First-principles data

When an unsupported (101) nanosheet comprising 8 cationic layers of orthorhombic Pca21-ZrO$_{2}$ (polar axis c, with 1 × (NH2⁻ added on the positive face and H⁺ added on the negative face) per 37 Å² cell) is calculated with PBEsol on r²SCAN+rVV10 geometries (remark: not checked against measurements; sensitive to the arrangement of H), the vacuum level at the polarization's positive face minus that at its negative face is 0.13 eV.